DFT results

Crystal & Case & Functional & Remark & Substrate work function before coating [eV] \\
\hline
pristine Ir(111) & ordered monolayer of the carboxylic acid C11H5F17O2 (R-COOH → RCOO* + ½ H2, R = 1H,1H,2H,2H-perfluorodecyl), 3.14 × 10¹⁴ molecules/cm², 2 per cell & optB88-vdW on rev-vdW-DF2 geometries & not checked against measurements; noisy by about 0.05 eV & 5.78 \\
bare RuAl(110) & ordered monolayer of the phosphonic acid C10H6F17O3P (R-PO(OH)2 → RPO3H* + ½ H2, R = 1H,1H,2H,2H-perfluorodecyl), 3.19 molecules per nm², 2 per cell & optB88-vdW on rev-vdW-DF2 geometries & not checked against measurements; r2SCAN+rVV10's magnetism here may be an artefact; noisy by about 0.05 eV & 4.92 \\
pristine Cu(110) & ordered monolayer of the thiol C10H5F17S (R-SH → RS* + ½ H2, R = 1H,1H,2H,2H-perfluorodecyl), 3.19 × 10¹⁴ molecules/cm², 2 per cell & optB88-vdW on rev-vdW-DF2 geometries & not checked against measurements; noisy by about 0.05 eV & 4.78 \\